DFT results

Within SevenNet-l3i5+D3(BJ) (machine-learned potential), calcite-type strontium carbonate (-1.5% [1$\bar{1}$00] uniaxial strain) is found to have a strain energy of 0.594 meV per atom and a σ (uniaxial, tension positive) of -0.852 GPa.

Si$_2$GeO$_6$ [No. 21] (+3% biaxial strain parallel to (100)) was studied in DFT (PBE), where its strain energy equals 13.26 meV per atom and its ⟨σ$_∥$⟩ (tension positive) equals 4.765 GPa.

Within DFT (PBE), CuAu-type In$_{0.5}$Ga$_{0.5}$P (+3% biaxial strain parallel to (001)) is found to have a strain energy of 12.44 meV per atom and a ⟨σ$_∥$⟩ (tension positive) of 2.793 GPa.

Nb$_2$SnNiO$_8$ [No. 12] (-1% biaxial strain parallel to (001)) was studied in PET-OMat-S (machine-learned potential), where its strain energy equals 1.691 meV per atom and its ⟨σ$_∥$⟩ (tension positive) equals -1.852 GPa.

β-Si3N4 [P63/m] (+2.4% biaxial strain in the (0001) plane, other dimensions held) was studied in GFN1-xTB (tight binding), where its strain energy equals 18.58 meV per atom and its ⟨σ$_∥$⟩ (tension positive) equals 10.41 GPa.

Within PET-MAD-S 1.6 (machine-learned potential), orthorhombic silver(I) selenide (+1.5% biaxial strain parallel to (001)) is found to have a strain energy of 1.886 meV per atom and a ⟨σ$_∥$⟩ (tension positive) of 1.053 GPa.

Within PBE+D3(BJ), ordered MoS$_{1.25}$Se$_{0.75}$ [No. 156] (biaxially strained by +2% in the (0001) plane, cell otherwise fixed) is found to have a strain energy of 11.44 meV per atom and a ⟨σ$_∥$⟩ (tension positive) of 4.845 GPa.

Within PET-MAD-S 1.6+D3(BJ) (machine-learned potential), ordered Si$_{0.5}$Ge$_{2.5}$N$_4$ [No. 6] (-0.75% biaxial strain parallel to (001)) is found to have a strain energy of 1.650 meV per atom and a ⟨σ$_∥$⟩ (tension positive) of -2.954 GPa.

Within PET-OMAD-S (machine-learned potential), Hf2ZrTiN4 [Cmmm] (+1.8% shear strain between [001] and [010]) is found to have a strain energy of 1.186 meV per atom and a shear stress τ of 1.923 GPa.

ZnC$_2$Se$_2$ [No. 7] (-1.2% biaxial strain parallel to (010)) was studied in DFT (PBEsol), where its strain energy equals 2.190 meV per atom and its ⟨σ$_∥$⟩ (tension positive) equals -1.435 GPa.

MgZn3O4 [P3m1] (+1.2% biaxial strain in the (11-20) plane) was studied in optB88-vdW, where its strain energy equals 1.892 meV per atom and its ⟨σ$_∥$⟩ (tension positive) equals 2.168 GPa.

BiS2 [C2/m] (-0.8% uniaxial strain along [100]) was studied in MACE-MPA-0+D3(BJ) (machine-learned potential), where its strain energy equals 0.309 meV per atom and its σ (uniaxial, tension positive) equals -0.534 GPa.